DFT results

Q: What does r2SCAN give for Sr3OsN3 (P6_3/m)?
A: The spin polarisation of the current along its most favourable direction is 0.0 %, the largest altermagnetic band splitting is 0.00 eV and the average AM spin splitting is 0.000 eV.

Task: estimate the r2SCAN result for LuHfAs2 (P-4m2) (spin-paired calculation).
Answer: ρ 7.27 g/cm3, cohesive energy of the solid 4.91 eV/atom and D(EF) 0.58 per eV per atom

Task: estimate the r2SCAN result for NaCrHfTe4 (Cm).
Answer: max. atomic moment 3.19 μB, μ_0M_s 0.00 T and energy of the lowest non-ferromagnetic order relative to the ferromagnetic state -9 meV per magnetic atom

Q: What does r2SCAN+rVV10 give for Rb2Ni3As4 (Fmmm)?
A: The max. atomic moment is 0.27 μB, the μ_0M_s is 0.00 T, the magnitude of the spin polarisation P at the Fermi energy is 4 % and the energy of the lowest non-ferromagnetic order relative to the ferromagnetic state is 2 meV per magnetic atom.